Mg₃Ni₅O₈ (magnesium nickel oxide) (space group R3̄m, No. 166), Cu on the Ni site (Cu_Ni) (site 1 of 3), 1 of 10 replaced | vdW-DF2 (remark: not the ground state; doubtful: it includes the strain energy of another functional's geometry) | substitution energy: 0.02 eV
Sc₂MnRh₅B₂ (scandium manganese rhodium boride) (space group P4/mbm, No. 127), Cr on the Mn site (Cr_Mn), 1 of 4 replaced | r2SCAN+rVV10 (remark: not the ground state) | substitution energy: 1.06 eV
Sr₄Au₂N (strontium gold nitride) (space group I4/mmm, No. 139) | SevenNet-0 (machine-learned potential) | atomic volume: 30.0 Å3/atom
intermetallic Mg₄IrPtAl₂ (space group P6̄m2, No. 187) | DFT-HSE06 (remark: doubtful: it includes the strain energy of another functional's geometry) | formation energy from the elements: -0.70 eV/atom